formula & system & method & remark & result \\
\hline
a free-standing (111) film of 6 cation layers cut from monoclinic (P21/c) Hf0.5Zr0.5O2 & Hf and Zr in alternate planes, bare, doped with 1 Si for Hf per 49 Å² cell, dopants in the middle layers & r2SCAN on r2SCAN+rVV10 geometries & not checked against measurements & E$_{sol}$ (α-cristobalite in, m-HfO$_{2}$ out) 2.186 eV per Si; magnitude of the dopant-induced change in the vacuum potential step across the slab 0.43 eV \\
unsupported slab model of β-Ga$_{2}$O$_{3}$(100) built from 6 cation layers of the C2/m crystal & indexed on a 12.2 × 3.0 × 5.8 Å cell, 2×1 cell, bare, doped with 1 Si for Ga and 1 N for O per 35 Å² cell, dopants in the second cation layer & LDA on r2SCAN+rVV10 geometries & not checked against measurements & solution energy (taking up α-cristobalite and NH3 and giving off β-Ga2O3 and H2O) 1.897 eV per Si; doping-induced change in the vacuum level difference (dopant-side surface minus opposite surface) -0.64 eV \\
vacuum-separated HfO$_{2}$ (001) slab containing 6 cation planes and constructed from the antipolar orthorhombic structure (space group Pbca) & (hkl) on the 10.0 × 5.2 × 5.0 Å cell, no adsorbates, 1 Si replacing Hf per 52 Å² in-plane cell, dopants in the first subsurface cation plane & PBEsol on r2SCAN+rVV10 geometries & not checked against measurements; includes a lasting rearrangement of the host & E$_{sol}$ (α-cristobalite in, m-HfO$_{2}$ out) 0.463 eV per Si; doping-induced change in the vacuum level difference (dopant-side surface minus opposite surface) -0.30 eV \\